Within r2SCAN, Mn2Fe3Co4Pd9 (space group P4/mmm) is found to have a volume per atom of 13 Å³/atom.